Computed values

Compound; System; Theory; Remark; Result
α-cristobalite SiO2(101) with 4.9 single Si-OH groups per nm²; "reaction O-AlEt2* + O3 → O-AlEt(OOOEt)* (oxidant's insertion; following O-H* + AlEt3 → O-AlEt2* + C2H6; the grafted Al is bonded to one O and one OH of the surface), 1.63 nm² surface cell"; r2SCAN+rVV10; -; zero-point energy correction to the reaction energy from the separated reactants to the product 0.14 eV
a-Si4O5N2; reaction Si-N + HCl → Si-Cl + H-N of one molecule with one Si-N bond, one typical site, r(Si–N) = 1.71 Å, CN of attacked Si = 1 O + 3 N, CN of leaving N = 3 Si, θ(Si–N–Si) = 113°, 119° from the reacting bond; r2SCAN+rVV10; "a learned potential made the glass; the attacked bond doesn't fully break"; zero-point energy correction to the reaction energy (relative to the free gas and the empty glass) 0.16 eV
amorphous GeSe2; reaction Se-Se + H2 → Se-H + H-Se of one molecule with one Se-Se bond, at one 2.41 Å bond picked for a low transition state, with the attacked Se bonded to 1 Ge and 1 Se, and the leaving Se to 1 Se and 1 Ge at an angle of 96° to the bond; r2SCAN+rVV10; "a learned potential made the glass; other bonds change too"; zero-point energy correction to the reaction energy (relative to the free gas and the empty glass) 0.11 eV
amorphous SiOC (9 at.% C, no H, modeled as Si42C10O64); reaction Si-O + H2S → Si-SH + H-O of one molecule with one Si-O bond, attack on Si bonded to 3 O and 1 C, cleaving one typical 1.66 Å bond to O that bridges 2 Si at 129°; r2SCAN+rVV10; "the glass is a bond-switching model; other bonds change too"; zero-point energy correction to the reaction energy (relative to the free gas and the empty glass) 0.17 eV
fluorine-terminated m-HfO2(-111) with a F surface density of 18.3 nm⁻²; ligand transfer F* + CH3COOH → CH3COO* + HF, which hands CH3COO to a top Hf atom (originally bonded to 5 F and 3 O), 1.31 nm² surface cell; r2SCAN+rVV10; "other bonds change too; the ligand ends on another atom; the starting site has a lower form; the surface is metastable, as it has a lower form"; reaction ZPE change, ΔZPE_rxn (separated products minus separated reactants) -0.06 eV
β-Ga2O3(010) hydroxylated to 5.8 terminal OH and 5.8 bridging OH per nm²; etch step *Ga + *OH + HF(g) + NH3(g) → *Ga-F + H2O(g) + NH3(g) (HF turning OH into H2O, with NH3 as the proton's relay), 1.37 nm² surface cell; r2SCAN+rVV10; -; zero-point correction ΔE_ZPE to the energy of reaction from isolated reactants to isolated products 0.01 eV
a-LaAlO3; reaction Al-O + CH3OH → Al-OCH3 + H-O of one molecule with one Al-O bond, for cleavage of an individual 1.72 Å Al–O bond chosen for a low-lying transition state, target Al bearing 4 O, departing O shared by 1 Al and 2 La at 103° and 143° to that bond; r2SCAN+rVV10; "a learned potential made the glass; other bonds change too; the attacked bond doesn't fully break"; zero-point energy correction to the reaction energy (relative to the free gas and the empty glass) 0.09 eV
zinc-blende ZnS(110), one H2S per outermost Zn, one in three present as SH + H; etch step *Zn + *SH + HI(g) → *Zn-I + H2S(g) (HI turning SH into H2S), 1.22 nm² surface cell; r2SCAN+rVV10; -; reaction ZPE change, ΔZPE_rxn (separated products minus separated reactants) 0.02 eV